Computed values

Q: What does DFT-r2SCAN give for FeNi9Si2 (space group P4/mmm)?
A: The permittivity at 633 nm (ε1) is -14 and the permittivity at 633 nm (ε2) is 31.

Task: estimate the r²SCAN+rVV10 result for LaCoB (space group P4/nmm).
Answer: permittivity at 633 nm (ε1) 4.1 and permittivity at 633 nm (ε2) 15

Task: estimate the DFT-r2SCAN result for orthorhombic SrAg7Al5 (space group Imm2, no. 44).
Answer: permittivity at 633 nm (ε1) -13 and permittivity at 633 nm (ε2) 21

Task: estimate the DFT-r2SCAN result for tetragonal Mg2IrPt (space group P4/mmm, no. 123).
Answer: permittivity at 633 nm (ε1) -11 and permittivity at 633 nm (ε2) 20